DFT results

r²SCAN+rVV10 predicts that C<sub>10</sub>H<sub>14</sub>O<sub>4</sub>Ni in P-1, #2 (remark: doubtful) has a harmonic mean of the directional hole effective masses of 2.591 m_0.
HSE gives Ag9Zn in Pmmm (remark: doubtful: the k-mesh, or the interpolation on it, may be too coarse) a density of states N(E) averaged over approximately E<sub>F</sub> ± 0.2 eV of 0.243 states/eV per atom.
BEEF-vdW predicts that Au<sub>2</sub>NiSn in R3m, #160 has a mean atomic volume of 20 Å³ per atom.
HSE gives Nb2Pt in P4/nmm (remark: doubtful: it includes the strain energy of another functional's geometry) an enthalpy of formation of -0.5 eV atom⁻¹.